monoclinic HfO2 in P21/c, F on O's site next to N on O's site, charge +1, spin 1/2, on the O site with 3 Hf at a mean 2.08 Å and the O site with 3 Hf at a mean 2.08 Å, about C1 symmetry, nucleus: O with 3 Hf at 2.03 to 2.15 Å, 2.72 Å from the atom with the most spin by PBEsol on HSE06 geometries (remark: this charge is never the stable one) → isotropic part of the ¹⁷O hyperfine tensor -13.3 MHz, axial component of the ¹⁷O hyperfine tensor, (A∥ − A$_{iso}$)/2 -9.73 MHz, ¹⁷O quadrupolar coupling constant C$_{Q}$ 0.93 MHz, atomic spin population (Voronoi partitioning) 0.062 electrons
the gas-phase reaction NbF4 → NbF3 + F by optB88-vdW//PBE0-D3(BJ) (remark: not checked against measurements; a ground state's spin is unsure) → 298 K enthalpy of reaction 586.9 kJ/mol
amorphous InGaZnO4 of low density (5.24 g/cm³), O atom (bonded to 1 In and 2 Zn; 3.76 Å from the defect) at an O vacancy (charge +2; the missing O was bonded to 1 In, 1 Ga and 1 Zn; nearest metals In at 2.6 Å, Zn at 2.9 Å and Zn at 3.4 Å) by DFT (r2SCAN) (remark: not checked against measurements; a learned potential made the glass; includes a lasting rearrangement of the glass; without the cell's charged background, about 0.2 eV higher per unit of positive charge; with the core hole its sign may differ) → O 1s BE shift (initial state only) vs. mean O BE of the defect-free film 0.05 eV, O 1s binding energy shift in the initial-state approximation, relative to the same atom without the defect 0.42 eV
Ge substitutional at the Ga site of freestanding single-layer GaSe by r2SCAN+rVV10 (remark: a lower bound, as the guest's own compounds aren't counted; not checked against measurements) → ΔE$_{f}$, neutral charge state, Ga-rich, Ge supplied by diamond-cubic Ge 1.99 eV, ΔE$_{f}$, neutral charge state, Se-rich, Ge supplied by diamond-cubic Ge 0.73 eV
the aqueous cleavage of the Si-O bond of Si(OSiH3)2(NH2)-OSiH3 (a cluster model of silicon oxynitride) by F⁻, 3 further explicit waters, etchant at 1 mol/L, associative path by r2SCAN-D4/SMD//B3LYP-D4 (remark: this method missed its lab check) → reactant-complex free energy at 25 °C, referenced to the free reactants 36.5 kJ/mol, Gibbs free energy of the intermediate (adduct) relative to the separated reactants at 25 °C 20.3 kJ/mol, Gibbs free energy of TS2 (Si–O bond cleavage) relative to the separated reactants at 25 °C 64.3 kJ/mol, product-complex free energy at 25 °C, referenced to the free reactants -5.2 kJ/mol
the reaction cyclo[CH(SiCl3)CHCHCHCH]* → (Cp)* + SiCl3* on Ni-terminated δ-Ni2Si(100) (axes b < a < c) by harmonic transition-state theory on RPBE//rev-vdW-DF2 → log10 of the rate constant of the forward reaction in s⁻¹ at 200 °C -3.2, log10 of the rate constant of the forward reaction in s⁻¹ at 300 °C -0.2, log10 of the rate constant of the forward reaction in s⁻¹ at 400 °C 1.9, log10 of the reverse rate constant in s⁻¹ at 300 °C, per site at unit coverages -4.8, log10 of the reaction probability per incident gas molecule at 300 °C -12.4
AlCl₃ on Si(111) whose top Si atoms each carry one F, coverage 0.87 per nm², intact by r2SCAN+rVV10 (remark: an idealized termination) → shortest adsorbate–surface Al–F distance 1.98 Å, maximum change in Al–Cl bond length upon adsorption 0.021 Å
the reaction SiCl2CH3* → CH3* + SiCl2* on Si-terminated NiSi2(111) by RPBE//rev-vdW-DF2 → reaction barrier measured from the adsorbed reactant 1.90 eV
amorphous InGaZnO_x (In/Ga/Zn molar ratio 3/1/2), Zn atom (bonded to 4 O; 3.95 Å from the defect) at interstitial H (charge -1; as a hydroxyl; nearest metals Zn at 2.5 Å, Ga at 2.9 Å, In at 2.9 Å, Ga at 2.9 Å and In at 3.0 Å) by LAK on r2SCAN geometries (remark: such values missed their lab check; a learned potential made the glass; it may ionize in a larger cell; metals trap two of the electrons, and in HSE06 such forms are almost never as stable as charge +1; the sign means little, as η is near 1) → ⁶⁷Zn quadrupole coupling constant (C_Q) 13.9 MHz
the aqueous oxidation of the Si-H bond of Si(SiH3)2(OH)-H (a cluster model of silicon) by HO2⁻, 3 further explicit waters, etchant at 1 mol/L, multistep oxidation by ωB97M-V/C-PCM//B3LYP-D4 (remark: this method missed its lab check) → activation free energy at 25 °C (largest rise from the reactants or any earlier minimum) 58.6 kJ/mol, log10 of the pseudo-first-order Eyring rate constant per bond in s⁻¹ at 25 °C and 1 mol/L etchant 2.5
elementary step CCHCHCHC(C)CHC* + O* → CCHC(C)CHCCHC* + OH* on Ru(10$\bar{1}$1) by rev-vdW-DF2 → C-H bond length in the transition state (breaking bond) 1.43 Å, d$_{TS}$(H-O), forming bond 1.38 Å, abs(ν$_{imag}$) at the TS, rigid slab 1575 1/cm, Bader charge on the adsorbate in the transition state (net) -2.47 e, ZPE correction to the forward barrier -0.17 eV
amorphous Al2O3 with 7.2 OH per nm², etch step *Al + *OH + HF(g) + NH3(g) → *Al-F + H2O(g) + NH3(g) (HF turning OH into H2O, with NH3 as the proton's relay), 1.11 nm² cell by rev-vdW-DF2//r2SCAN+rVV10 (remark: not checked against measurements; a barrierless path may exist; one patch of a glass that a learned potential made; the surface is metastable, as it has a lower form) → ΔE‡ relative to the adsorbed state 0.34 eV, transition state energy with respect to the separated reactants -1.27 eV, reverse barrier from the adsorbed products 0.40 eV, overall activation energy with desorption included, taken as the largest climb from any state to a later one 1.05 eV
Si0.5Ge0.5(100)-(2×1), with one H on each dimer atom, recoil ejection of H from the surface, kick along the outward normal to the H atom, which has 1 H-Ge bond to the surface and is outermost, 1.22 nm² cell at 0 K, one trajectory after a recoil of 3.324 eV by r2SCAN molecular dynamics → H height change z(2.26 fs) − z(0) 0.53 Å, H height change z(5.23 fs) − z(0) 1.05 Å, H height change z(9.63 fs) − z(0) 1.56 Å, H height change z(15.85 fs) − z(0) 2.05 Å
a single Ru adatom on one layer of pseudomorphic Ni on Cu(111) by transition-state theory on r2SCAN+rVV10 with PBEsol's prefactor (remark: not checked against measurements; the added element's arrangement is assumed) → hop frequency per pathway in the easiest direction at 25 °C 4.6e+10 s⁻¹, hop frequency per pathway in the easiest direction at 100 °C 1.1e+11 s⁻¹
anatase (TiO$_{2}$), Cu substitutional on Ti, charge 0, spin 3/2, about C2v symmetry, nucleus: Ti with 6 O at 1.88 to 1.98 Å, 3.75 Å from the atom with the most spin, mean of 2 alike by DD-PBE0 on HSE06 geometries (remark: hardly checked against measurements for such a metal; a lower, rearranged state exists) → ⁴⁷Ti isotropic hyperfine coupling constant -1.36 MHz, dipolar hyperfine constant T for ⁴⁷Ti (A∥ = a$_{iso}$ + 2T) -0.37 MHz
amorphous InGaZnO_x (In/Ga/Zn molar ratio 1/2/1), hydroxyl's O at interstitial H (charge +1) by r2SCAN with half a core hole (remark: such values missed their lab check; a learned potential made the glass; some sites include a lasting rearrangement of the glass) → change in centroid energy of an atom's O K-edge absorption on introducing the defect, average of 15 sites 1.27 eV, O K-edge XANES centroid shift vs. the same atom without the defect (min of 15 sites) 0.86 eV, first-moment (centroid) shift ΔE of the O K-edge absorption versus the same atom in the defect-free host, highest of 15 sites 2.13 eV, 1σ dispersion of the change in X-ray absorption centroid position at the oxygen K edge over 15 sites 0.30 eV
antipolar orthorhombic (Pbca) Hf0.5Zr0.5O2 with Sc on 6.25% of the cation sites, compensating vacancies on 1.56% of the O sites and uncompensated vacancies on 3.12% of the O sites, stress-free, one quasi-random Hf15Zr15Sc2O61 cell by r2SCAN+rVV10 (remark: not checked against measurements) → smallest of the three pseudocubic lattice parameters 5.019 Å, intermediate pseudocubic lattice parameter 5.052 Å, largest pseudocubic lattice parameter 5.230 Å
AuAl$_{2}$ in No. 225, C1 (fluorite) crystal structure by DFT-PBEsol → cell length a 6.003 Å; vs expt.: a = 5.99 Å (C1 (fluorite or antifluorite type))
cassiterite (SnO$_{2}$), C substitutional on O by DD-RSH-CAM (remark: an unsure finite-size correction; the host's gap may be too wide) → transition level (6+/4+) above E$_{v}$ 2.31 eV, transition level (6+/4+) below E$_{c}$ 1.83 eV
gaseous ScI, name: scandium monoiodide by ωB97M-V//ωB97X-D3(BJ) → proportion of Sc 4s character in the extra electron's orbital in the optimised anion structure 79 %, proportion of I 5p character in the extra electron's orbital in the optimised anion structure 4 %, share of the attached electron's orbital in the relaxed anion not accounted for by the isolated atoms' occupied shells 14 %, r$_{rms}$ of the extra electron's orbital in the relaxed anion 2.6 Å
the gas-phase dissociative ionization e⁻ + MoBr3 → MoBr2 + Br⁺ + 2 e⁻ by B2GP-PLYP-D3(BJ)//ωB97X-D3(BJ) (remark: not checked against measurements) → thermochemical threshold E$_{th}$(0 K) 15.10 eV
Nb in No. 229, impurity-diffusion jump of one manganese atom into a neighboring niobium vacancy, migration path of 2.86 Å, initial-to-final site vector (0.5, 0.5, 0.5) in crystal coordinates by DFT-PBEsol (remark: not checked against measurements) → migration barrier 0.94 eV
AlN(10-10), with one NH2 on each top Al and one H on each top N, reaction N-AlMe(OiPr)* + N → N-Al(OiPr)(CH2)* + NH (hydrogen abstraction by a radical; following N-H* + AlMe2(OiPr) → N-AlMe(OiPr)* + CH4; the grafted Al is bonded to one N and one NH2 of the surface), 0.93 nm² cell by transition-state theory on HSE06-D3(BJ)//r2SCAN+rVV10 (remark: not checked against measurements; the products lie above the transition state) → log10 of the reaction rate per free site (s⁻¹) from the gas phase at 1 Torr and 100 °C -2.4, log10 of the reaction rate per free site (s⁻¹) from the gas phase at 1 Torr and 200 °C -0.9, log10 of the reaction rate per free site (s⁻¹) from the gas phase at 1 Torr and 300 °C 0.1, log10 of the reaction rate per free site (s⁻¹) from the gas phase at 1 Torr and 400 °C 0.8, log_10 k(100 °C) for barrier crossing by the adsorbed reactant (k in s⁻¹) 4.0
OH⁻-mediated Ge–O cleavage of GeF$_{3}$-OSiH$_{3}$, a cluster model of oxidized SiGe, in aqueous solution, associative attack at 1 molar etchant, with 3 more water molecules included explicitly by ωB97M-V/SMD//B3LYP-D4 (remark: this method missed its lab check) → TS4 electronic energy relative to infinitely separated reactants (Ge-O bond scission) -176.6 kJ/mol, electronic energy ΔE of the product complex referenced to the free reactants -191.4 kJ/mol
AlEt3 adsorbed on bare cubic TaN(100), distorted, coverage 0.65 per nm², intact by vdW-DF2 (remark: the thin slab distorts; the surface is metastable, as it has a lower form) → shortest adsorbate–surface Al–N distance 1.95 Å
HF on GaN(10$\bar{1}$0) (F on every top Ga, H on every top N, one each), molecularly adsorbed at 1.01 per nm² by r2SCAN+rVV10 → Bader charge on the adsorbate (net, positive for electron loss) -0.01 e, VL shift upon adsorption 0.08 eV
gas-phase ion-pair formation e⁻ + Al(CH2tBu)Cl2 → AlCl2⁻ + CH2tBu⁺ (rearranged) + e⁻ by B2GP-PLYP-D3(BJ)//ωB97X-D3(BJ) (remark: not checked against measurements) → thermochemical threshold E$_{th}$(0 K) 7.59 eV
gaseous HfCl3(NH3), name: amminetrichlorohafnium by ωB97M-V without VV10//ωB97X-D3(BJ) → μ$_{tot}$ 5.69 D
amorphous Ga-Zn oxide (Ga:Zn = 1:2), Zn atom (bonded to 4 O at 1.88 to 2.04 Å), defect-free, quenched sample 1 by DFT (r2SCAN) (remark: such values missed their lab check; a learned potential made the glass) → ⁶⁷Zn quadrupole coupling constant (C_Q) -23.3 MHz, η (EFG) 0.21
clean NiSi(010) (Pnma setting, b the shortest axis), O atom (bonded to 2 H, and to Si of the surface) of intact adsorbed H2O, θ = 0.89 nm⁻² by RPBE ΔSCF on r2SCAN+rVV10 geometries (remark: not checked against measurements; the thin slab distorts; the surface is metastable, as it has a lower form) → oxygen 1s core-electron binding energy shift (ΔCEBE) from O bonded to 2 H in gaseous H$_{2}$O, after addition of the work function of the surface without adsorbate -1.21 eV
S-covered Ni(100) at a coverage of 1.0 S atoms/nm², starting from the clean surface, removal of one surface atom as Ni(g), surface unit cell of 0.96 nm² by RPBE//r2SCAN+rVV10 (remark: not checked against measurements; an upper bound; its electronic state is in doubt) → energy of removal at the most favourable site found, using surface ligands where any are needed 4.98 eV
gaseous ZnMe2(NCMe)⁺, doublet, cation of: (acetonitrile)dimethylzinc by ωB97X-D3(BJ) → zero-point energy correction 3.169 eV